Calculated properties

PBEsol ΔSCF on r2SCAN+rVV10 geometries run on α-cristobalite SiO2(101) with 4.9 single silanols per nm², C atom (in C6H17N2OZr; bonded to 3 H and N; C-N 1.45 Å) of the adsorbed product of the step O-Zr(NEtMe)3* + H2O → O-Zr(NEtMe)2(OH)* + HNEtMe (earlier: Zr(NEtMe)4 binds at O-H and loses NEtMe as HNEtMe), coverage 0.61 per nm² (remark: not checked against measurements; the product may have lower forms) finished: C 1s BE shift (ref. C bonded to 3 H and N in TEMAZ gas) = 0.41 eV